Simulation summary

thermal ALD of ruthenium films on Ru(10-15) from the amidinate precursor Ru(Me-amd)2(CO)2 with N2H4 as the second reactant (doses: 10 Pa for 2 s then 100 Pa for 10 s, with 5 s purges, Me-amd: N,N'-dimethylacetamidinate) was studied in a mean-field microkinetic model on optB88-vdW//rev-vdW-DF2 (worse than guessing on published processes) (remark: this model missed its lab check; every site acts as a step edge in the model; the precursor already loosens a ligand as it lands; the model has no sink for the precursor's carbon, so any that stays limits growth; self-limited growth, with solid C favoured; growth that counts as self-limited may still rise with the dose), where its net Ru gain per ALD cycle at a substrate temperature of 200 °C equals 0.66 atoms/nm².